When the reaction HfCl4 → HfCl3* + Cl* on Ru(0001), with a full layer of H in fcc hollows (1.01 nm² cell) is calculated with r²SCAN+rVV10 (remark: not checked against measurements), the energy of the adsorbed products relative to the separated reactants, with surface annealing is -0.26 eV.